Calculated properties

Compound & Space group & System & experiment & Method & Result \\
\hline
high-pressure clinoenstatite (MgO$_3$Si) & No. 15 & (100)-plane biaxial strain: +1% & unstrained MgO3Si (enstatite, Pbca): band gap 8.8 eV (300 K, normal-incidence specular reflectance) & mBEEF & calculated band-gap energy 5.71 eV \\
tetragonal Cs$_2$F$_5$In & No. 123 & (001)-plane biaxial strain: -0.75% & - & SevenNet-0 (machine-learned potential) & V/N 24.7 Å^3/atom \\